Computed values

Within DFT-LDA, InGa4As2Sb3 in No. 44 ((001) plane strained biaxially by -1%) is found to have a total energy per atom referenced to zero strain of 1.583 meV/atom and an average in-plane normal stress (+ tensile, − compressive) of -0.967 GPa. NaLaRuH6 in No. 216 (applied [001]–[110] shear of +6.75%) was studied in LAK, where its total energy per atom referenced to zero strain equals 5.232 meV/atom and its shear stress τ equals 2.235 GPa. Within PET-MAD-S 1.6 (machine-learned potential), Zr3Ti6CN2 in No. 12 ((001) plane strained biaxially by +1.6%) is found to have a total energy per atom referenced to zero strain of 6.408 meV/atom and an average in-plane normal stress (+ tensile, − compressive) of 4.165 GPa. β-SeO2 in Pmc21 (-0.8% biaxial strain in the (001) plane) was studied in rVV10, where its total energy per atom referenced to zero strain equals 0.427 meV/atom and its average in-plane normal stress (+ tensile, − compressive) equals -0.573 GPa. Within GGA-PBEsol, AgAlSiSe4 in I-4 (+2% uniaxial strain along [001]) is found to have a total energy per atom referenced to zero strain of 0.911 meV/atom and a longitudinal stress in uniaxial tension (+) or compression (−) of 0.636 GPa. Within r²SCAN, K2NiF4-type Rb2MgF4 in No. 139 (uniaxially strained by +3% along [100], zero transverse strain) is found to have a total energy per atom referenced to zero strain of 3.731 meV/atom and a longitudinal stress in uniaxial tension (+) or compression (−) of 2.351 GPa. chalcopyrite-type ZnSnSb2 (-1% strain applied along the [110] axis) was studied in SOGGA, where its total energy per atom referenced to zero strain equals 0.594 meV/atom and its longitudinal stress in uniaxial tension (+) or compression (−) equals -0.640 GPa. Within DFT-LDA, AlNbO4 in Cmmm (-3% uniaxial strain along [100]) is found to have a total energy per atom referenced to zero strain of 18.80 meV/atom and a longitudinal stress in uniaxial tension (+) or compression (−) of -19.92 GPa. Sc3Ni2Zn in No. 123 ((100) plane strained biaxially by +2.4%) was studied in PET-OMat-S (machine-learned potential), where its total energy per atom referenced to zero strain equals 7.517 meV/atom and its average in-plane normal stress (+ tensile, − compressive) equals 2.931 GPa. Within GGA-PBEsol, MgTiIrAl in No. 216 ((001) plane strained biaxially by +0.8%) is found to have a total energy per atom referenced to zero strain of 0.960 meV/atom and an average in-plane normal stress (+ tensile, − compressive) of 1.352 GPa. Within GFN1-xTB (tight binding), GaAl2P2As in No. 119 (+4.5% (001) biaxial strain, out-of-plane dimension fixed) is found to have a total energy per atom referenced to zero strain of 36.83 meV/atom and an average in-plane normal stress (+ tensile, − compressive) of 5.440 GPa. Within rVV10, NBrCl in No. 2 ((100) plane strained biaxially by +2.4%) is found to have a total energy per atom referenced to zero strain of 1.362 meV/atom and an average in-plane normal stress (+ tensile, − compressive) of 0.324 GPa. cubic CdSe in No. 216 ((110) plane strained biaxially by -1.2%) was studied in PBEsol+D3(BJ), where its total energy per atom referenced to zero strain equals 1.874 meV/atom and its average in-plane normal stress (+ tensile, − compressive) equals -0.918 GPa. Within DFT-LDA, CaNiF6 in No. 148 (uniaxially strained by +4.5% along [1-100], zero transverse strain) is found to have a total energy per atom referenced to zero strain of 6.426 meV/atom and a longitudinal stress in uniaxial tension (+) or compression (−) of 3.815 GPa. V4CrFe in No. 123 ((001) plane strained biaxially by +2%) was studied in PET-OMAD-S (machine-learned potential), where its total energy per atom referenced to zero strain equals 11.29 meV/atom and its average in-plane normal stress (+ tensile, − compressive) equals 7.374 GPa. Within GGA-PBEsol, cubic perovskite RbMgCl3 (+1% (110) biaxial strain, out-of-plane dimension fixed) is found to have a total energy per atom referenced to zero strain of 1.026 meV/atom and an average in-plane normal stress (+ tensile, − compressive) of 0.799 GPa. InB3N4 in No. 215 (+2% (111) biaxial strain, out-of-plane dimension fixed) was studied in SevenNet-0 (machine-learned potential), where its total energy per atom referenced to zero strain equals 13.41 meV/atom and its average in-plane normal stress (+ tensile, − compressive) equals 12.09 GPa. Within BLYP, SrCu2Te2 in No. 139 (-1.2% strain applied along the [100] axis) is found to have a total energy per atom referenced to zero strain of 0.906 meV/atom and a longitudinal stress in uniaxial tension (+) or compression (−) of -0.916 GPa. In2Al4P3As3 in No. 156 ((0001) plane strained biaxially by -2%) was studied in r²SCAN, where its total energy per atom referenced to zero strain equals 9.915 meV/atom and its average in-plane normal stress (+ tensile, − compressive) equals -3.487 GPa. Ba2Mg2SeS3 in No. 25 (+2% strain applied along the [001] axis) was studied in PET-OMat-S+D3(BJ) (machine-learned potential), where its total energy per atom referenced to zero strain equals 2.630 meV/atom and its longitudinal stress in uniaxial tension (+) or compression (−) equals 1.615 GPa. Within MACE-MPA-0 (machine-learned potential), C40 CrSi2 in P6222 (+3% uniaxial strain along [11-20]) is found to have a total energy per atom referenced to zero strain of 10.04 meV/atom and a longitudinal stress in uniaxial tension (+) or compression (−) of 8.852 GPa. Within r²SCAN, Ba3Sc2Cu2O5S2 in No. 139 (uniaxially strained by -2.25% along [001], zero transverse strain) is found to have a total energy per atom referenced to zero strain of 2.866 meV/atom and a longitudinal stress in uniaxial tension (+) or compression (−) of -2.490 GPa. In4AlPAs4 in R3m (-1% uniaxial strain along [11-20]) was studied in r²SCAN, where its total energy per atom referenced to zero strain equals 0.736 meV/atom and its longitudinal stress in uniaxial tension (+) or compression (−) equals -0.885 GPa. FrRb2TaO4 in No. 121 (+2% (001) biaxial strain, out-of-plane dimension fixed) was studied in GGA-PBEsol, where its total energy per atom referenced to zero strain equals 4.078 meV/atom and its average in-plane normal stress (+ tensile, − compressive) equals 1.318 GPa.